DFT results

Compound; Symmetry; System; Method; Bader charge of the Te atom in charge state 0 [e]
GeAsSe; Pnna; substitutional Te on the Se site (Te(Se)); r2SCAN+rVV10; -0.21